- In6Mg6Ba (Immm, no. 71): r²SCAN second-order elastic constant C11 66.3 GPa, second-order elastic constant C12 21.3 GPa, second-order elastic constant C13 27.8 GPa, second-order elastic constant C22 103 GPa, second-order elastic constant C23 19.9 GPa, second-order elastic constant C33 69.0 GPa
- ZrAsO4 (Cm, no. 8): r²SCAN second-order elastic constant C11 132 GPa, second-order elastic constant C12 39.9 GPa, second-order elastic constant C13 33.4 GPa, second-order elastic constant C22 227 GPa, second-order elastic constant C23 40.4 GPa, second-order elastic constant C33 116 GPa